DFT results

Calculations on ScTiRu6B [F-43m] with HSE06 yield a calculated band gap of 0.00 eV.
Calculations on Sn substituting for P (8-fold site) in WP2 [C2/m] (1 in 24) with r²SCAN+SOC (remark: doubtful: it includes the strain energy of another functional's geometry) yield a substitution energy of 1.75 eV.
With PBEsol, we obtain for a Bi atom occupying a Sb lattice site (site 1 of 2) in Ba3Sb2O [Pbam] (1 in 16) a calculated widest gap near the Fermi level of 0.386 eV and a calculated gap between filled and empty levels of 0.386 eV.
With HSEsol, we obtain for a neutral Mn vacancy (8-fold site) in Mn4FeGe3 [P-31m] (32-atom cell) a density of states within about 0.4 eV of the Fermi level of 0.299 states/eV per atom, a spin polarisation near the Fermi level of -22.09 %, a net spin moment of the cell of 62.62 μB and a largest spin moment on one atom of 3.857 μB.
Calculations on the (100) surface of Hf2IrSi2 [Immm] (3.8 Å film) with HSE12+SOC yield a density of states within about 0.2 eV of the Fermi level of 0.561 states/eV per atom.
With r2SCAN, we obtain for Ti2Zr2N3 [C2/m] a formation energy of -1.77 eV per atom.
Calculations on Sb substituting for V in VWMoMn [F-43m] (1 in 8) with r2SCAN (remark: doubtful: the moment doesn't fit the electron count, so bands are partly filled on this k-mesh) yield a net spin moment of the cell of 7.111 μB and a largest spin moment on one atom of 2.804 μB.
With LDA, we obtain for Ni2PtPdSi4 [Pm] a density of states within about 0.4 eV of the Fermi level of 0.302 states/eV per atom and an energy of mixing from PtNiSi2 and PdNiSi2 in the P21/m structure of 0.444 meV/atom.
With r²SCAN+rVV10, we obtain for AlCu2BS4 [I-4] a formation energy of -0.76 eV per atom.
With r²SCAN+D3(BJ), we obtain for a lithium niobite(11-20) slab [R3m] (10.1 Å film) an electron affinity of 2.62 eV.
Calculations on a neutral H interstitial defect in Cu4RhTa [F-43m] (24-atom cell, from the pure elements) with HSE06 (remark: doubtful: it includes the strain energy of another functional's geometry) yield a formation energy of 0.29 eV.
With r2SCAN, we obtain for a neutral Cu-on-Rh antisite in YRh3Cu2 [P6/mmm] (36-atom cell) a mean outward shift of the defect site's first shell of neighbours of -0.037 Å and a largest shift of a host atom of 0.065 Å.
With r2SCAN, we obtain for a neutral He interstitial defect in RuNi2CaO6 [R3] (40-atom cell) a largest shift of a host atom of 0.385 Å.
With optB88-vdW, we obtain for a V5Si(100) slab [Cmmm] (8.1 Å film) (remark: doubtful: it includes the strain energy of another functional's geometry) a surface energy of 2.53 J/m².
With HSE06+D3, we obtain for a sheet of MgCd2Cl6 [C2/m] (3 layers) an ionization energy of 8.87 eV.
Calculations on an AlPd2LaMg(100) slab [P4/nmm] (6.4 Å film) with PBEsol yield a surface energy of 1.19 J/m².